wurtzite ZnO in P63mc, Ag on Zn's site next to Sn on Zn's site, charge +2, spin 1/2, about C1 symmetry, nucleus: Zn with 4 O at 1.94 to 2.00 Å, 3.05 Å from the atom with the most spin by DD-PBE0 on HSE06 geometries (remark: the isotropic part lacks core polarization) => isotropic ⁶⁷Zn hyperfine coupling a -9.27 MHz, axial ⁶⁷Zn hyperfine coupling b (A∥ = a + 2b) -1.39 MHz